Computed values

r²SCAN run on Ag2CaPbCl6 (R3) finished: lowest optical phonon frequency at Γ (imaginary shown as negative) = 41.37 cm⁻¹, ⟨ε∞⟩ = 3.555, polarization-averaged long-wavelength refractive index = 1.885, birefringence n∥ − n⊥ relative to the optic axis = -0.020